## Au1 Ir2 Te4 in Fd-3m, neutral tellurium vacancy defect (VTe), 56-atom simulation cell
optB88-vdW results
electronic DOS in a window of about ±0.4 eV centered on the Fermi energy: 0.388 states/eV per atom

## Ba2GeAs2 in P21/c
DFT-r2SCAN results
photon energy at which the absorption coefficient reaches 10 μm⁻¹: 1.433 eV
optical reflectance for 589 nm light: 37.04 %
optical constant n at 589 nm: 3.547
k at 589 nm: 1.363
optical constant n at 193 nm: 1.405
k at 193 nm: 2.015